CaIrN (space group P42/mmc) | DFT-PBEsol | E_form -0.68 eV/atom
Pb2MgSnS4 (space group P2/m) | HLE17 | hole conductivity effective mass (directional harmonic mean) 0.151 m_e
ReRh2 (space group Cmcm), ε_biax = +1% in the (010) plane | hybrid DFT (HSE06) | calculated band gap Eg 0.00 eV
RbCu3SSe (space group P3m1) | WC | cell volume per atom 24.2 Å^3/atom